Computed values

With MS0, we obtain for NbW$_{3}$ (Immm) (remark: doubtful: it includes the strain energy of another functional's geometry) an enthalpy of formation of -0.1 eV/atom.

Calculations on SbRh$_{3}$ (Pm-3m) with DFT-HSE06 yield an enthalpy of formation of -0.5 eV/atom.